DFT results

LaCu₆As₂ (P4/mmm) by PET-OMAD-S (machine-learned potential) -> shear modulus (Hill average) 32.64 GPa, Young's modulus (Hill average) 88.47 GPa, elastic constant C11 177.7 GPa, elastic constant C12 41.85 GPa, elastic constant C13 91.42 GPa, elastic constant C33 115.0 GPa
NiAuAl₄ (P3m1) by PET-OMat-S (machine-learned potential) -> shear modulus (Hill average) 32.69 GPa, Young's modulus (Hill average) 88.99 GPa, elastic constant C11 125.5 GPa, elastic constant C12 83.32 GPa, elastic constant C13 90.08 GPa, elastic constant C33 214.0 GPa
Li2SnBr6 (P-31m) by vdW-DF -> shear modulus (Hill average) 5.94 GPa, Young's modulus (Hill average) 15.33 GPa, elastic constant C11 33.05 GPa, elastic constant C12 9.77 GPa, elastic constant C13 3.49 GPa
HgZn3S2Se2 (Pmm2) by PET-MAD-S 1.6 (machine-learned potential) -> shear modulus (Hill average) 25.56 GPa, Young's modulus (Hill average) 67.55 GPa, Poisson's ratio (Hill average) 0.322, longitudinal speed of sound in a polycrystal 4.141 km/s, transverse speed of sound in a polycrystal 2.123 km/s, elastic Debye temperature 250.2 K
Au2Ag3 (Immm) by PET-OMAD-S (machine-learned potential) -> shear modulus (Hill average) 38.76 GPa, Young's modulus (Hill average) 105.8 GPa, Poisson's ratio (Hill average) 0.365, longitudinal speed of sound in a polycrystal 3.578 km/s, transverse speed of sound in a polycrystal 1.649 km/s, elastic Debye temperature 216.3 K
Li₂CdIn (Fm-3m) by SevenNet-0 (machine-learned potential) -> shear modulus (Hill average) 9.15 GPa, Young's modulus (Hill average) 24.71 GPa, elastic constant C11 31.65 GPa, elastic constant C12 25.57 GPa, elastic constant C44 18.32 GPa, Poisson's ratio (Hill average) 0.351
GeBiTe₃ (R-3) by MACE-MPA-0+D3(BJ) (machine-learned potential) -> shear modulus (Hill average) 16.87 GPa, Young's modulus (Hill average) 43.25 GPa, elastic constant C11 60.98 GPa, elastic constant C12 18.17 GPa, elastic constant C13 21.96 GPa, elastic constant C33 51.37 GPa
MgCoGa (P4/nmm) by PET-OMat-S (machine-learned potential) -> shear modulus (Hill average) 29.90 GPa, Young's modulus (Hill average) 79.10 GPa, elastic constant C11 130.2 GPa, elastic constant C12 40.81 GPa, elastic constant C13 48.29 GPa, elastic constant C33 134.2 GPa
Mg₂Cd₂S₃Se (P4/mmm) by MACE-MPA-0 (machine-learned potential) -> shear modulus (Hill average) 36.01 GPa, Young's modulus (Hill average) 92.41 GPa, elastic constant C11 122.5 GPa, elastic constant C12 46.36 GPa, elastic constant C13 46.19 GPa, elastic constant C33 116.5 GPa
MgScPd₂ (Cmmm) by PET-MAD-S 1.6 (machine-learned potential) -> shear modulus (Hill average) 35.33 GPa, Young's modulus (Hill average) 93.47 GPa, Poisson's ratio (Hill average) 0.323, longitudinal speed of sound in a polycrystal 4.428 km/s, transverse speed of sound in a polycrystal 2.265 km/s, elastic Debye temperature 293.8 K
PbGeAs2O8 (C2/m) by DFT-PBEsol -> shear modulus (Hill average) 43.67 GPa, Young's modulus (Hill average) 108.5 GPa, Poisson's ratio (Hill average) 0.243, longitudinal speed of sound in a polycrystal 4.717 km/s, transverse speed of sound in a polycrystal 2.749 km/s
Y₆N₅F (C2/m) by PET-MAD-S 1.6 (machine-learned potential) -> shear modulus (Hill average) 108.4 GPa, Young's modulus (Hill average) 257.5 GPa, Poisson's ratio (Hill average) 0.188, longitudinal speed of sound in a polycrystal 6.959 km/s, transverse speed of sound in a polycrystal 4.314 km/s, elastic Debye temperature 576.9 K
Co₂Cu₄Al (C2/m) by EAM (force field) (remark: doubtful: it relaxed to a cell whose proportions differ from the given one's by over 8%) -> shear modulus (Hill average) 32.60 GPa, Young's modulus (Hill average) 87.73 GPa, Poisson's ratio (Hill average) 0.345, longitudinal speed of sound in a polycrystal 4.231 km/s, transverse speed of sound in a polycrystal 2.056 km/s, elastic Debye temperature 298.2 K
IrPt (R-3m) by PET-OMAD-S (machine-learned potential) -> shear modulus (Hill average) 147.7 GPa, Young's modulus (Hill average) 379.5 GPa, energy relative to the I41/amd structure 4.87 meV/atom, Poisson's ratio (Hill average) 0.284, longitudinal speed of sound in a polycrystal 4.707 km/s, transverse speed of sound in a polycrystal 2.583 km/s
TaCoAl5 (P4/mmm) by PET-OMat-S (machine-learned potential) -> shear modulus (Hill average) 69.10 GPa, Young's modulus (Hill average) 173.3 GPa, elastic constant C11 198.7 GPa, elastic constant C12 70.30 GPa, elastic constant C13 73.56 GPa, elastic constant C33 229.0 GPa
Cs₂La₂Bi₂S (I4/mmm) by PET-MAD-S 1.6 (machine-learned potential) -> shear modulus (Hill average) 12.02 GPa, Young's modulus (Hill average) 30.54 GPa, elastic constant C11 60.38 GPa, elastic constant C12 9.46 GPa, elastic constant C13 9.12 GPa, elastic constant C33 32.19 GPa
FeNi3S4 (P-43m) by PET-OMat-S (machine-learned potential) -> shear modulus (Hill average) 19.14 GPa, Young's modulus (Hill average) 50.49 GPa, elastic constant C11 82.58 GPa, elastic constant C12 28.49 GPa, elastic constant C44 15.14 GPa, Poisson's ratio (Hill average) 0.319
SrCa₅Se₆ (C2/m) by PET-OMat-S (machine-learned potential) -> shear modulus (Hill average) 31.05 GPa, Young's modulus (Hill average) 76.50 GPa, Poisson's ratio (Hill average) 0.232, longitudinal speed of sound in a polycrystal 4.803 km/s, transverse speed of sound in a polycrystal 2.837 km/s, elastic Debye temperature 310.7 K
Bi₂Sb₄O₈BrCl (I4/mmm), on the lattice of In2Sb4O8BrCl by SevenNet-l3i5 (machine-learned potential) -> shear modulus (Hill average) 34.07 GPa, Young's modulus (Hill average) 89.96 GPa, elastic constant C11 199.8 GPa, elastic constant C12 57.40 GPa, elastic constant C13 46.51 GPa, elastic constant C33 98.08 GPa
HfPtS₂Se₂ (Cm) by r²SCAN+rVV10 -> shear modulus (Hill average) 14.98 GPa, Young's modulus (Hill average) 39.40 GPa, Poisson's ratio (Hill average) 0.315
Hf3Co4Ge4 (Immm) by PET-OMat-S (machine-learned potential) -> shear modulus (Hill average) 92.85 GPa, Young's modulus (Hill average) 235.3 GPa, Poisson's ratio (Hill average) 0.267, longitudinal speed of sound in a polycrystal 5.194 km/s, transverse speed of sound in a polycrystal 2.928 km/s, elastic Debye temperature 395.0 K
TaPt6Ga (P4/mmm) by PET-MAD-S 1.6 (machine-learned potential) -> shear modulus (Hill average) 85.31 GPa, Young's modulus (Hill average) 223.5 GPa, elastic constant C11 306.2 GPa, elastic constant C12 141.9 GPa, elastic constant C13 145.8 GPa, elastic constant C33 287.0 GPa
Hg3Se2Te (P31m) by PET-OMAD-S (machine-learned potential) -> shear modulus (Hill average) 12.04 GPa, Young's modulus (Hill average) 33.18 GPa, elastic constant C11 61.59 GPa, elastic constant C12 40.10 GPa, elastic constant C13 32.47 GPa, elastic constant C33 74.74 GPa
BaMg₆Li₂Au₂ (Amm2) by PET-OMAD-S (machine-learned potential) -> shear modulus (Hill average) 16.20 GPa, Young's modulus (Hill average) 42.03 GPa, Poisson's ratio (Hill average) 0.297, longitudinal speed of sound in a polycrystal 3.502 km/s, transverse speed of sound in a polycrystal 1.882 km/s, elastic Debye temperature 220.6 K
Ba₂PtCuSb₂ (P-6m2) by MACE-MPA-0 (machine-learned potential) -> shear modulus (Hill average) 26.00 GPa, Young's modulus (Hill average) 66.32 GPa, elastic constant C11 103.8 GPa, elastic constant C12 52.49 GPa, elastic constant C13 24.56 GPa, elastic constant C33 60.41 GPa
4H-elemental silicon by optB88-vdW -> shear modulus (Hill average) 65.98 GPa, Young's modulus (Hill average) 158.2 GPa, elastic constant C11 183.8 GPa, elastic constant C12 46.67 GPa, elastic constant C13 31.29 GPa [lab value: Si (Fd-3m): shear modulus 65.97 GPa (298 K), Young's modulus 163 GPa (single crystal, listed for {111} crack plane)]
CrIr5 (P-62m) by PET-OMat-S (machine-learned potential) -> shear modulus (Hill average) 152.2 GPa, Young's modulus (Hill average) 395.6 GPa, elastic constant C11 559.4 GPa, elastic constant C12 219.2 GPa, elastic constant C13 199.1 GPa, elastic constant C33 604.7 GPa
BeCd₃Te₃S (R3m) by PET-OMAD-S (machine-learned potential) -> shear modulus (Hill average) 16.57 GPa, Young's modulus (Hill average) 44.59 GPa, elastic constant C11 75.16 GPa, elastic constant C12 40.39 GPa, elastic constant C13 31.02 GPa, elastic constant C33 78.22 GPa
NiFeCo₆ (Cmmm) by PET-OMat-S (machine-learned potential) -> shear modulus (Hill average) 86.63 GPa, Young's modulus (Hill average) 223.0 GPa, Poisson's ratio (Hill average) 0.287, longitudinal speed of sound in a polycrystal 5.720 km/s, transverse speed of sound in a polycrystal 3.125 km/s, elastic Debye temperature 467.2 K
TcCuF6 (R-3) by PET-MAD-S 1.6 (machine-learned potential) -> shear modulus (Hill average) 15.56 GPa, Young's modulus (Hill average) 40.60 GPa, elastic constant C11 50.35 GPa, elastic constant C12 16.54 GPa, elastic constant C13 30.24 GPa, elastic constant C33 70.63 GPa
NaTlZn₂P₂ (P-3m1) by PET-OMat-S (machine-learned potential) -> shear modulus (Hill average) 24.56 GPa, Young's modulus (Hill average) 60.95 GPa, elastic constant C11 119.1 GPa, elastic constant C12 37.85 GPa, elastic constant C13 12.63 GPa, elastic constant C33 42.41 GPa
hexagonal-diamond germanium (P6₃/mmc) by DFT-r2SCAN -> shear modulus (Hill average) 54.27 GPa, Young's modulus (Hill average) 130.1 GPa, elastic constant C11 152.3 GPa, elastic constant C12 37.23 GPa, elastic constant C13 23.12 GPa, elastic constant C33 175.8 GPa [lab value: Ge (Fd-3m): shear modulus 56.4 GPa (isotropic-solid value), Young's modulus 128 GPa]